{"compound": "AgFeO8Se2", "space_group": "C2/m, #12", "system": "300 K", "method": "r2SCAN+U", "frequency below which heat is carried (50%) [cm-1]": 80}
{"compound": "Fe4Ge2Zr", "space_group": "Pnnm, #58", "method": "r2SCAN + spin-orbit coupling", "magnetic anisotropy constant [MJ/m³]": 0.42, "magnetic anisotropy energy [meV per magnetic atom]": 0.065, "magnetic anisotropy field [T]": 0.91, "magnetic hardness parameter": 0.63, "bound on the energy product [kJ/m³]": 263}
{"compound": "CaIr4Y", "space_group": "F-43m, #216", "method": "DFT-r2SCAN", "field gradient Vzz (Ir) [×10²¹ V/m²]": -21.0, "field gradient's asymmetry (Ir)": 0.00, "quadrupole coupling size (Ir) [MHz]": 414, "highest NQR line (Ir) [MHz]": 207}
{"compound": "4H-SiC covered by a-TiO2", "method": "r2SCAN with hybrid band edges", "remark": "a learned potential made the glass; this method failed a lab check: barrier for electrons", "electron barrier [eV]": -0.215}
{"compound": "Rb2TiSe3", "space_group": "Cmcm", "method": "r2SCAN+rVV10 shifted to the HSE06 gap", "direct absorption at 589 nm [per μm]": 5.0}
{"compound": "HfIrSc", "space_group": "Pnma, #62", "system": "193Ir Mössbauer effect", "method": "DFT-r2SCAN", "quadrupole splitting (Ir) [mm/s]": 3.66, "field gradient Vzz (Ir) [×10²¹ V/m²]": 23.6, "field gradient's asymmetry (Ir)": 0.22}
{"compound": "AgK2O9Sb3", "space_group": "Pn-3, #201", "system": "Ba_{K} center, at the allowed chemical potentials that minimize its formation energy", "method": "r2SCAN with HSE06 band edges", "remark": "further charges may be stable", "formation energy with Fermi level in mid gap [eV]": 0.89}
{"compound": "Na4Np3S8V", "space_group": "R-3m, #166", "method": "DFT-HSE06", "calculated band gap [eV]": 0.43}
{"compound": "Ba2GaIr", "space_group": "R3m, #160", "method": "r2SCAN+rVV10", "field gradient Vzz (Ir) [×10²¹ V/m²]": 21.8, "field gradient's asymmetry (Ir)": 0.00, "quadrupole coupling size (Ir) [MHz]": 430, "highest NQR line (Ir) [MHz]": 215, "field gradient Vzz (Ga) [×10²¹ V/m²]": 11.2, "field gradient's asymmetry (Ga)": 0.00}
{"compound": "rhombohedral NiS (11-20)/orthorhombic RuP2 (010) Schottky contact", "method": "r2SCAN+rVV10 with HSE06 band edges", "remark": "this method failed a lab check: a barrier's change between two metals on one substrate", "electron barrier [eV]": -0.07, "hole barrier [eV]": 1.11}
{"compound": "Ca2IrPd3Sn4", "space_group": "P-4m2, #115", "method": "DFT-r2SCAN", "field gradient Vzz (Ir) [×10²¹ V/m²]": -3.63, "field gradient's asymmetry (Ir)": 0.00}
{"compound": "Ag3Au3Zn10", "space_group": "P-62m", "system": "197Au Mössbauer spectrum", "method": "DFT-r2SCAN", "quadrupole splitting (Au) [mm/s]": -0.97, "field gradient Vzz (Au) [×10²¹ V/m²]": -8.84, "field gradient's asymmetry (Au)": 0.43}
{"compound": "LiNaNb2Te4", "space_group": "P-3m1, #164", "method": "r2SCAN shifted to the HSE06 gap", "onset of direct absorption at 10 per μm [eV]": 1.57}
{"compound": "Ag6Ba12Ir", "space_group": "R-3, #148", "system": "193Ir Mössbauer effect", "method": "DFT-r2SCAN", "quadrupole splitting (Ir) [mm/s]": -1.00, "field gradient Vzz (Ir) [×10²¹ V/m²]": -6.51, "field gradient's asymmetry (Ir)": 0.00}
{"compound": "Si5O(PO4)6", "space_group": "R-3", "system": "Nb on Si's site, site 6c at 0 0 0.18", "method": "r2SCAN with HSE06 band edges", "transition level above valence band (+1/0) [eV]": 4.20, "transition level below conduction band (+1/0) [eV]": 3.64, "transition level above valence band (0/-1) [eV]": 5.77, "transition level below conduction band (0/-1) [eV]": 2.07, "transition level above valence band (-1/-2) [eV]": 5.94, "transition level below conduction band (-1/-2) [eV]": 1.90}
{"compound": "Fe6P4Sc", "space_group": "P-6m2, #187", "method": "r2SCAN + spin-orbit coupling", "magnetic anisotropy constant [MJ/m³]": 0.18, "magnetic anisotropy energy [meV per magnetic atom]": 0.025}